Calculated properties

At the DFT-HSE06 level, Hg7S5SeTe (space group R3m, No. 160) (remark: doubtful: it includes the strain energy of another functional's geometry) shows an E_form of 0.0 eV atom⁻¹.

According to RPA@r2SCAN, ZrFeNiSi2 (space group I-4m2, No. 119) has an E_form of -0.6 eV atom⁻¹.

At the PBEsol+D3(BJ) level, Ga2AlPTe3 (space group Cm, No. 8) (remark: doubtful: it includes the strain energy of another functional's geometry) shows an E_form of -0.3 eV atom⁻¹.

According to rev-vdW-DF2, LuNbSe4 (space group C2/c, No. 15) has an E_form of -1.1 eV atom⁻¹.

According to DFT-r2SCAN, TiNbAl2 (space group Pmn2_1, No. 31) has an E_form of -0.4 eV atom⁻¹.

At the PET-OMAD-S (machine-learned potential) level, CdPbSe2 (space group C2/m) shows an E_form of -0.5 eV atom⁻¹.

According to DFT-r2SCAN, Cu2CaGeSe4 (space group I-42m, No. 121) has an E_form of -0.7 eV atom⁻¹.

At the DFT-PBEsol level, Fr2KYCl6 (space group Fm-3m, No. 225) shows an E_form of -2.2 eV atom⁻¹.

At the DFT-r2SCAN level, In5P2AsN2 (space group R3m, No. 160) shows an E_form of -0.1 eV atom⁻¹.

According to r2SCAN+SOC, SrCa3Ga2 (space group P4mm, No. 99) has an E_form of -0.3 eV atom⁻¹.

According to DFT-HSE06, MgZnSn2As4 (space group Pc, No. 7) has an E_form of -0.3 eV atom⁻¹.

At the r2SCAN+D3(BJ)-ATM level, Ir2P2TeS (space group P2_1, No. 4) shows an E_form of -0.7 eV atom⁻¹.

At the PBEsol+D3(BJ) level, RbLiZnS2 (space group C2/c) (remark: doubtful: it includes the strain energy of another functional's geometry) shows an E_form of -1.3 eV atom⁻¹.

At the SevenNet-l3i5 (machine-learned potential) level, MgCu2SnSe3Te (space group Cm, No. 8) shows an E_form of -0.5 eV atom⁻¹.

According to DFT (LDA), Na3LaO3 (space group Pm-3m, No. 221) has an E_form of -2.2 eV atom⁻¹.

According to DFT (LDA), Ge6SeS5 (space group Cm, No. 8) (remark: doubtful: it includes the strain energy of another functional's geometry) has an E_form of -0.3 eV atom⁻¹.

At the PET-OMat-S (machine-learned potential) level, Ag10PtAu (space group Fmmm, No. 69) shows an E_form of 0.0 eV atom⁻¹.

At the DFT-HSE06 level, Eu4Sb2O (space group I4/mmm) shows an E_form of -1.7 eV atom⁻¹.

According to OFR2, Ti2Zn2InGa (space group P-6m2) (remark: doubtful: it includes the strain energy of another functional's geometry) has an E_form of -0.2 eV atom⁻¹.

In the lab, AuCu (phase not stated) shows a formation enthalpy of -4.46 kcal/mol, or -0.0967 eV/atom (298.15 K). At the DFT-r2SCAN level, AuCu (space group Pmma, No. 51) shows an E_form of -0.1 eV atom⁻¹.

At the WC level, Cd2SeTe (space group P4/nmm, No. 129) shows an E_form of -0.3 eV atom⁻¹.

At the DFT-r2SCAN level, Sc4Ti4Si3Ge (space group I4mm, No. 107) shows an E_form of -0.8 eV atom⁻¹.

At the DFT (LDA) level, InAl2AsBi2 (space group P3m1, No. 156) shows an E_form of 0.0 eV atom⁻¹.

At the r2SCAN+rVV10 level, TaCoGe (space group P4/nmm, No. 129) shows an E_form of -0.3 eV atom⁻¹.

According to DFT-r2SCAN, Zn3Ga3SbAs2S3 (space group Cm, No. 8) has an E_form of -0.6 eV atom⁻¹.

According to DFT (LDA), Pb5Se4Te (space group C2/m, No. 12) has an E_form of -0.5 eV atom⁻¹.

In the lab, SiP (Cmc21) shows a formation enthalpy of -61.9 kJ/mol (298 K). According to HSE06+D3(BJ), SiP (space group R3m, No. 160) (remark: doubtful: it includes the strain energy of another functional's geometry) has an E_form of -0.1 eV atom⁻¹.

At the DFT-r2SCAN level, Ti2GaS (space group R3m, No. 160) shows an E_form of -0.9 eV atom⁻¹.

At the MS1 level, Ag5Al3 (space group Cmmm) (remark: doubtful: it includes the strain energy of another functional's geometry) shows an E_form of -0.2 eV atom⁻¹.

At the DFT-PBEsol level, BaVPO6 (space group P312, No. 149) shows an E_form of -2.5 eV atom⁻¹.

At the MACE-MPA-0 (machine-learned potential) level, ZrAu3 (space group I4/mmm, No. 139) shows an E_form of -0.4 eV atom⁻¹.

At the r2SCAN+D4 level, Cs3AgAuCl2Br3 (space group I4mm, No. 107) shows an E_form of -1.4 eV atom⁻¹.